DFT results

rev-vdW-DF2 gives the reaction Ru(acac)2(CO)<sub>2</sub>* → Ru(acac)(CO)<sub>2</sub>* + acac* on Ru(0001) precovered with 15.7 Zn per nm² (1.59 nm² cell, acac: acetylacetonate) (remark: this method missed its lab check on clean surfaces' barriers; DFT didn't follow the whole path; it binds differently on the clean surface; the clean surface's value is doubtful) an E<sub>TS</sub>(covered) − E<sub>TS</sub>(clean), both relative to the gas phase of 2.74 eV. RPBE//rev-vdW-DF2 predicts that the reaction AlH3(N(CH3)3)* → AlH2(N(CH3)3)* + H* on Rh(111) precovered with 2.5 Me-amd per nm² (1.57 nm² cell, Me-amd: N,N'-dimethylacetamidinate) (remark: the clean surface's cell may differ in width) has an E<sub>TS</sub>(covered) − E<sub>TS</sub>(clean), both relative to the gas phase of 1.89 eV. RPBE//rev-vdW-DF2 predicts that MoO<sub>2</sub>(acac)2* → MoO(acac)2* + O* on the Mo(321) surface carrying 5.4 adsorbed Si per nm² (1.67 nm² cell, acac: acetylacetonate) (remark: the clean surface was searched harder than the layer; it binds differently on the clean surface) has an E<sub>TS</sub>(covered) − E<sub>TS</sub>(clean), both relative to the gas phase of 1.91 eV. rev-vdW-DF2 predicts that the reaction Ir(C2H4)2(acac)* + O* → Ir(CH3C(O)CC(CH3)O)(C2H4)2* + OH* on Ir(211) precovered with 7.7 O per nm² (1.82 nm² cell, acac: acetylacetonate) (remark: this method missed its lab check on clean surfaces' barriers; the barrier may be too high, as the path starts above the reactants' lowest state; the clean surface's cell may differ in width; it binds differently on the clean surface) has an E<sub>TS</sub>(covered) − E<sub>TS</sub>(clean), both relative to the gas phase of 3.17 eV.